Simulation summary

With r2SCAN+rVV10, we obtain for a surface Ru atom (bonded to 6 Al and 4 Ru, and to 2 C of the adsorbate; 0.2 Å above the adsorbate-free surface's top heavy atom) beside reacted tricarbonyl(2,3-dimethylbutadiene)ruthenium (split into C8H10O2Ru (on Al and Ru) and CO (on Ru)) on bare, unpassivated (110) RuAl (coverage 1.00 per nm²) (remark: other products may be lower) a shortest bond length Ru-Al of 2.60 Å, a longest bond length Ru-Al of 2.78 Å, a shortest bond length Ru-Ru of 2.92 Å, a longest bond length Ru-Ru of 3.16 Å, a shortest bond length Ru-C (to the adsorbate) of 1.98 Å and a longest bond length Ru-C (to the adsorbate) of 2.12 Å.